According to DFT (PBEsol), ScMn2AlAs [I4mm] (spins antiparallel between neighbouring (110) planes) has a density of states within about 0.4 eV of the Fermi level of 0.926 states/eV per atom, a largest spin moment on one atom of 2.103 μB and an energy relative to the ferromagnetic start of 119.2 meV per Mn atom. According to WC, L12 Fe3Al (spin polarisation off) has a density of states within about 0.4 eV of the Fermi level of 2.215 states/eV per atom. According to DFT (PBE), Mo2RuCuAl8 [Pmm2] ((001)-plane biaxial strain: +2%, cell clamped out of plane) has a density of states within about 0.4 eV of the Fermi level of 0.484 states/eV per atom. At the rev-vdW-DF2 level, TiMoTe4 [C2/m] (+1% uniaxial strain along [010]) shows a density of states within about 0.4 eV of the Fermi level of 0.733 states/eV per atom, an energy relative to the unstrained cell of 0.731 meV/atom and a uniaxial stress, positive in tension of 0.860 GPa. At the DFT-LDA level, MnSe2 [Pa-3] (spins antiparallel between neighbouring (111) planes) shows a density of states within about 0.4 eV of the Fermi level of 0.923 states/eV per atom and a largest spin moment on one atom of 1.654 μB. Measurements on MnSe2 (cubic, Pa-3) find an ordered moment of 5 μB (for Mn, 4.2 K). According to BLYP, MnFe2Ni9 [Cmmm] (+0.8% biaxial strain in the (001) plane) has a density of states within about 0.4 eV of the Fermi level of 0.765 states/eV per atom, a spin polarisation near the Fermi level of -40.34 % and a largest spin moment on one atom of 3.144 μB. According to DFT (PBEsol), Ti2Rh5Cu2Al5 [P4mm] has a density of states within about 0.4 eV of the Fermi level of 0.496 states/eV per atom and a spin polarisation near the Fermi level of 1.47 %. At the DFT (PBEsol) level, Fe3O4 [F-43m] shows a density of states within about 0.4 eV of the Fermi level of 0.773 states/eV per atom, a spin polarisation near the Fermi level of -31.82 % and a largest spin moment on one atom of 3.415 μB. Measurements on Fe3O4 (Fd-3m) find an ordered moment of 3.82 μB (single crystal, for Fe, 298 K, A (tetrahedral) site, 1.2% Ti, room temperature uncertain). According to WC, Ag3Cu3Sn2 [Pm] has a density of states within about 0.4 eV of the Fermi level of 0.264 states/eV per atom. At the DFT (PBEsol) level, Hf2ZrTi3N6 [Cm] (under biaxial strain of +2% in the (001) plane) shows a density of states within about 0.4 eV of the Fermi level of 0.371 states/eV per atom, an energy relative to the unstrained cell of 12.99 meV/atom and a mean in-plane stress, positive in tension of 9.808 GPa. At the DFT (PBE) level, ZrNb5N6 [R32] ((10-10)-plane biaxial strain: +4.5%, cell clamped out of plane) (remark: doubtful: the average over energy may be far from the value at the Fermi level itself, and can even change the other way) shows a density of states within about 0.4 eV of the Fermi level of 0.316 states/eV per atom. According to r2SCAN+rVV10, ZnCdPbO3 [P4mm] has a density of states within about 0.4 eV of the Fermi level of 0.043 states/eV per atom. At the optB88-vdW level, CoAuAs2S2 [P21] (-3% biaxial strain in the (010) plane) shows a density of states within about 0.4 eV of the Fermi level of 0.487 states/eV per atom. At the DFT (PBE) level, HfMoWTiO8 [Pmmm] (+2% biaxial strain in the (100) plane) (remark: doubtful: the average over energy may be far from the value at the Fermi level itself, and can even change the other way) shows a density of states within about 0.4 eV of the Fermi level of 0.487 states/eV per atom. According to DFT (PBE), Mg2HgIn2Pb [Pm] has a density of states within about 0.4 eV of the Fermi level of 0.408 states/eV per atom. At the r2SCAN meta-GGA level, Ru3RhAl4 [Im-3m] (remark: doubtful) shows a density of states within about 0.4 eV of the Fermi level of 0.597 states/eV per atom.